Calculated properties

Mg2PCl [Pna21] / r²SCAN+rVV10 / volumetric mass density: 1.95 g/cm³ / energy relative to the most stable decomposition products: 196 meV per atom / cohesive energy per atom: 3.27 eV/atom
ScCoGe [Pnma] / r2SCAN / volumetric mass density: 6.45 g/cm³ / D(E$_F$): 0.39 per eV per atom
double perovskite BaYCo$_2$O$_6$ / r2SCAN / volumetric mass density: 6.61 g/cm³ / cohesive energy per atom: 5.43 eV/atom
HfVRhAl [F-43m] / PBE / volumetric mass density: 9.29 g/cm³ / energy relative to the most stable decomposition products: 67 meV per atom / cohesive energy per atom: 5.80 eV/atom
tetragonal Cs$_2$AlF$_5$ [P4/mmm, tetragonal] / PBE / volumetric mass density: 3.68 g/cm³ / energy relative to the most stable decomposition products: -5 meV per atom / cohesive energy per atom: 4.55 eV/atom
Lu4P2S3 [Cm] / r2SCAN / volumetric mass density: 6.87 g/cm³ / energy relative to the most stable decomposition products: 33 meV per atom / cohesive energy per atom: 5.72 eV/atom
tetragonal Rb$_2$TeBr$_6$ / r²SCAN+rVV10 / volumetric mass density: 4.21 g/cm³ / energy relative to the most stable decomposition products: -83 meV per atom / cohesive energy per atom: 2.64 eV/atom
tetragonal Y$_2$PdPt$_5$ [P4/mmm, tetragonal] / PBE / volumetric mass density: 14.92 g/cm³ / energy relative to the most stable decomposition products: 0 meV per atom / cohesive energy per atom: 5.94 eV/atom / D(E$_F$): 0.76 per eV per atom
monoclinic RbUO$_3$Cl [P2$_1$/m, monoclinic] / r2SCAN / volumetric mass density: 5.30 g/cm³ / energy relative to the most stable decomposition products: -37 meV per atom / cohesive energy per atom: 5.60 eV/atom
hexagonal GdIr$_3$B$_2$ [P6/mmm, hexagonal] / r2SCAN / volumetric mass density: 15.62 g/cm³ / energy relative to the most stable decomposition products: 2 meV per atom / cohesive energy per atom: 7.03 eV/atom / D(E$_F$): 0.16 per eV per atom
orthorhombic NaOCN [Pnma, orthorhombic] / PBE / volumetric mass density: 1.85 g/cm³ / energy relative to the most stable decomposition products: 18 meV per atom / cohesive energy per atom: 5.28 eV/atom
monoclinic K$_2$HgPdF$_6$ [P2$_1$/c, monoclinic] / r2SCAN / volumetric mass density: 5.11 g/cm³ / energy relative to the most stable decomposition products: 23 meV per atom / cohesive energy per atom: 3.29 eV/atom